DFT results

Compound & Symmetry & System & Functional & Compression modulus [GPa] & measured \\
\hline
B1 zirconium(IV) carbide & - & P = 16 GPa & PBEsol & 299 & ZrC (Fm-3m): bulk modulus = 226 GPa (initial value from lattice parameter compression, shock-based marker pressure scale, high-pressure X-ray diffraction) \\
Cu₃Pt₂ & #164 & - & r²SCAN & 163 & - \\